At the DFT-LDA level, CsAuS3 (C2/c) (remark: doubtful) shows a hole effective mass mh* harmonically averaged over directions of 1.664 mₑ.

According to DFT (PBEsol), CsK3Ag2Sb2 (Pm) (remark: doubtful) has a hole effective mass mh* harmonically averaged over directions of 2.555 mₑ.

According to AM05, K2CaGe2S4 (C2/m) (remark: doubtful) has a hole effective mass mh* harmonically averaged over directions of 0.596 mₑ.

According to hybrid DFT (HSE06), BaH4O2BrCl (Cm) (remark: doubtful) has a hole effective mass mh* harmonically averaged over directions of 3.678 mₑ.

According to OFR2, Na3AgI3Br (Pm-3m) (remark: doubtful) has a hole effective mass mh* harmonically averaged over directions of 0.461 mₑ.

According to TASK, LuGaO3 (R32) has a hole effective mass mh* harmonically averaged over directions of 1.992 mₑ.

At the rSCAN level, Al4Se3SCl4 (P3m1) (remark: doubtful) shows a hole effective mass mh* harmonically averaged over directions of 0.815 mₑ.

At the HSE12s level, ZnTl2SnP4 (I-42m) shows a hole effective mass mh* harmonically averaged over directions of 0.109 mₑ.